Computed values

Ge6As4SbP (Cm, No. 8) by DFT (LDA) (remark: doubtful: it includes the strain energy of another functional's geometry) => excess enthalpy over a mechanical mixture of C2/m Ge3As2P and C2/m Ge3As2Sb 5.784 meV per atom